According to MACE-MPA-0+D3(BJ) (machine-learned potential), antiperovskite Sr3SnO (Pm-3m) (-1.6% uniaxial strain along [001]) has a wavenumber of the lowest-lying optical phonon at the Brillouin zone centre (negative if imaginary) of 76.41 cm-1.
According to HSE, Bi1 In1 O4 (P2/c) (remark: doubtful: it includes the strain energy of another functional's geometry) has a heat of formation of -1.08 eV/atom.